Calculated properties

According to DFT (r2SCAN), CrSr2O5 [C2/m, No. 12] has a Vzz(Cr) of -1.43 ×10²¹ V/m², a chromium electric field gradient (EFG) asymmetry parameter of 0.08, a magnitude of the Cr quadrupole coupling constant of 5.19 MHz and a highest zero-field quadrupole resonance frequency of the Cr nuclei of 2.60 MHz.